Simulation summary

Calculations on a Zn atom (neighbours O at 1.92, 1.92, 1.95 and 2.11 Å; H at 1.70 Å; nearest metal Ga at 2.74 Å; 1.7 Å from the defect) at interstitial H (charge 0; as H on metal; nearest metals Zn at 1.7 Å, Ga at 2.4 Å, Zn at 2.5 Å, Ga at 2.8 Å and In at 3.0 Å) in InGaZnO4 quenched into the amorphous state at 270 K ps⁻¹ with HSE06 on r2SCAN geometries (remark: a learned potential made the glass; the structure isn't a minimum in HSE06; the isotropic part lacks core polarization; this form is never the stable one in HSE06) yield an isotropic ⁶⁷Zn hyperfine coupling of -43.0 MHz, a principal ⁶⁷Zn hyperfine value (smallest in size) of -27.4 MHz, a principal ⁶⁷Zn hyperfine value (middle in size) of -41.4 MHz and a principal ⁶⁷Zn hyperfine value (largest in size) of -60.2 MHz.

With HSE06 on r2SCAN geometries, we obtain for a Zn atom (neighbours O at 1.91, 1.95, 2.20 and 2.27 Å; nearest metal Zn at 3.15 Å; 2.1 Å from the defect) at an O vacancy (charge +1; the missing O was bonded to 4 Zn; nearest metals Zn at 1.7 Å, Zn at 2.1 Å, Zn at 2.1 Å, Zn at 2.6 Å and Zn at 3.2 Å) in amorphous gallium zinc oxide with an atomic Ga:Zn ratio of 1:2 (remark: not checked against measurements; a learned potential made the glass; the isotropic part lacks core polarization; this form is never the stable one in HSE06) an isotropic ⁶⁷Zn hyperfine coupling of 128 MHz, a principal ⁶⁷Zn hyperfine value (smallest in size) of 123 MHz, a principal ⁶⁷Zn hyperfine value (middle in size) of 124 MHz and a principal ⁶⁷Zn hyperfine value (largest in size) of 137 MHz.

Calculations on a Zn atom (neighbours O at 1.94, 1.96 and 1.97 Å; nearest metal Zn at 2.69 Å; 2.0 Å from the defect) at an O vacancy (charge +1; the missing O was bonded to 4 Zn; nearest metals Zn at 1.7 Å, Zn at 2.0 Å, Zn at 2.4 Å, Zn at 2.5 Å and Zn at 3.4 Å) in amorphous indium zinc oxide with an atomic In:Zn ratio of 1:3 with HSE06 on r2SCAN geometries (remark: not checked against measurements; a learned potential made the glass; the isotropic part lacks core polarization; this form is never the stable one in HSE06) yield an isotropic ⁶⁷Zn hyperfine coupling of 177 MHz, a principal ⁶⁷Zn hyperfine value (smallest in size) of 166 MHz, a principal ⁶⁷Zn hyperfine value (middle in size) of 169 MHz and a principal ⁶⁷Zn hyperfine value (largest in size) of 194 MHz.

With HSE06 on r2SCAN geometries, we obtain for a Zn atom (neighbours O at 1.93, 1.95 and 1.96 Å; nearest metal Ga at 2.67 Å; 4.94 Å from the defect) at an O vacancy holding one H (charge 0; as H on metal; the missing O was bonded to 1 Ga and 2 Zn; nearest metals Zn at 1.8 Å, Zn at 2.1 Å, Zn at 2.7 Å, Zn at 2.8 Å and Ga at 2.8 Å) in amorphous gallium zinc oxide with an atomic Ga:Zn ratio of 1:5 (remark: not checked against measurements; a learned potential made the glass; the structure isn't a minimum in HSE06; the isotropic part lacks core polarization; this form is never the stable one in HSE06) an isotropic ⁶⁷Zn hyperfine coupling of 225 MHz, a principal ⁶⁷Zn hyperfine value (smallest in size) of 214 MHz, a principal ⁶⁷Zn hyperfine value (middle in size) of 215 MHz and a principal ⁶⁷Zn hyperfine value (largest in size) of 246 MHz.